In-site-doped InP (F-43m) with 7.3×10²⁰ Si atoms per cm³ (3.7% of that sublattice), periodic array of neutral dopants, at the undoped r2SCAN+rVV10 lattice, no spin-orbit coupling | LAK on r²SCAN geometries (remark: the same calculation in HSE06 missed its lab check) | Moss–Burstein shift from rigid-band filling of the pure host to the same electron concentration: 0.924 eV | electron optical mass (pristine host, rigid-band model, same carrier concentration): 0.302 m0 | unscreened plasma energy Ep for an equal density of conduction electrons in the frozen band structure of the undoped crystal: 1.82 eV